At the DFT (r2SCAN) level, HgMn$_6$Te$_7$ (I$\bar{4}$m2, no. 119) shows a heat of formation of -0.51 eV atom⁻¹. At the DFT (PBEsol) level, Ru2CoAl3 (P4/mmm) shows a heat of formation of -0.62 eV atom⁻¹. At the SevenNet-0 (machine-learned potential) level, Pt$_2$FePd (Imm2, no. 44) shows a heat of formation of -0.09 eV atom⁻¹. At the PET-MAD-S 1.6 (machine-learned potential) level, MgBeZn$_4$S$_6$ (Cm, no. 8) shows a heat of formation of -1.15 eV atom⁻¹. At the DFT (PBEsol) level, SmNaO$_2$ (R$\bar{3}$m, no. 166) shows a heat of formation of -2.40 eV atom⁻¹. According to DFT (PBEsol), MgTl2HfTe4 (P4/nbm) has a heat of formation of -0.52 eV atom⁻¹. At the DFT (PBEsol) level, AgZnGa$_2$ (Cmcm, no. 63) shows a heat of formation of 0.05 eV atom⁻¹. According to DFT-LDA, Ta5AlC2 (P-6m2) (remark: doubtful: it includes the strain energy of another functional's geometry) has a heat of formation of -0.45 eV atom⁻¹. According to MS-PBEl, Co$_3$Ge (P6$_3$/mmc, no. 194) (remark: doubtful: it includes the strain energy of another functional's geometry) has a heat of formation of -0.09 eV atom⁻¹. At the rev-vdW-DF2 level, NbPt2SSe5 (Cm) shows a heat of formation of -0.51 eV atom⁻¹. According to SevenNet-0 (machine-learned potential), Fe$_3$CuPtNi$_7$ (Pmmm, no. 47) has a heat of formation of -0.05 eV atom⁻¹. At the DFT-LDA level, CoPdAs (P4/nmm) shows a heat of formation of -0.42 eV atom⁻¹. At the DFT (PBEsol) level, MgPd$_4$Zn$_2$Ga (Cmmm, no. 65) (remark: doubtful: it relaxed to a cell whose proportions differ from the given one's by over 8%) shows a heat of formation of -0.64 eV atom⁻¹. According to DFT (r2SCAN), In$_2$AlP$_2$As (P3m1, no. 156) has a heat of formation of -0.45 eV atom⁻¹. According to DFT (PBEsol), Co$_2$CuPtPd$_2$Si$_6$ (Pm, no. 6) (remark: doubtful: the cells may differ in a second way, such as a distortion that only some of them made, so their differences needn't come from the stated change) has a heat of formation of -0.37 eV atom⁻¹. At the r²SCAN-L level, MoRh$_3$Al$_2$ (P4/mmm, no. 123) (remark: doubtful: it includes the strain energy of another functional's geometry) shows a heat of formation of -0.74 eV atom⁻¹. At the DFT (PBEsol) level, ScIrCoB$_2$ (I$\bar{4}$m2, no. 119) shows a heat of formation of -0.70 eV atom⁻¹. At the PET-OMAD-S (machine-learned potential) level, Ag2CdSnSSe3 (Amm2) shows a heat of formation of -0.25 eV atom⁻¹. At the DFT (PBEsol) level, Pb$_3$Zn$_3$S$_2$Se$_4$ (Cm, no. 8) shows a heat of formation of -0.48 eV atom⁻¹. At the DFT (r2SCAN) level, Ni2SSe (I-4m2) shows a heat of formation of -0.32 eV atom⁻¹. At the MS2 level, MgNb$_2$O$_5$ (Cmcm, no. 63) (remark: doubtful: it includes the strain energy of another functional's geometry) shows a heat of formation of -2.68 eV atom⁻¹. According to r²SCAN+rVV10, Sr$_2$TeCl$_2$ (R$\bar{3}$m, no. 166) has a heat of formation of -2.48 eV atom⁻¹. At the r²SCAN-L level, YbPd$_3$B$_2$ (P6/mmm, no. 191) shows a heat of formation of -0.42 eV atom⁻¹. According to DFT-LDA, LaHg$_2$Zn (Fm$\bar{3}$m, no. 225) has a heat of formation of -0.43 eV atom⁻¹.